First-principles data

BAs (F-43m), in compression along [111], other stresses relaxed; r2SCAN; interatomic distance of the most elongated B-As neighbor pair at 10% strain in compression: 2.054 Å; interatomic distance of the most elongated B-As neighbor pair at 12% strain in compression: 2.052 Å; interatomic distance of the most elongated B-As neighbor pair at 14% strain in compression: 2.052 Å; interatomic distance of the most elongated B-As neighbor pair at 16% strain in compression: 2.052 Å; interatomic distance of the most elongated B-As neighbor pair at 18% strain in compression: 2.054 Å; interatomic distance of the most elongated B-As neighbor pair at 20% strain in compression: 2.059 Å